When HfNbAlC (P-3m1) (-1.5% uniaxial strain along [0001]) is calculated with PBEsol, the average volume per atom is 15.2 Å³ per atom.
When MgCd4O5 (Cm) is calculated with PBEsol, the unit-cell parameter a is 11.62 Å, the b-axis lattice constant is 3.480 Å, the unit cell dimension c is 8.601 Å, the mass density is 6.070 g cm⁻³, the mean NN distance is 2.100 Å and the cell angle beta (conventional cell) is 119.3 deg.
We ran revPBE on perovskite BaSnO<sub>3</sub> and found that its computed smallest valence-to-conduction band gap at the same k-point is 0.947 eV. Experimentally, it has a smallest direct gap of 3.5 eV (single crystal, onset of direct absorption, approximate, ellipsometry).
When MgCdSeTe (Pmm2) is calculated with HSE06, the computed energy band gap is 2.09 eV.